Calculated properties

RPBE//r2SCAN+rVV10 gives the etch step (*Si)2SiCl2 + H2O(g) → (*Si)SiCl2(OH) + *SiH (H2O breaking the Si-Si back bond; once the site has reacted with 1 Cl2) on chlorine-passivated Si(100)-2×1 surface with one chlorine atom on each dimer atom (1.18 nm² cell) (remark: not checked against measurements; includes the strain of a crowded layer) an adsorption energy before reaction (negative if bound) of 0.09 eV and a reaction energy (from the separated reactants to the product) of -0.90 eV.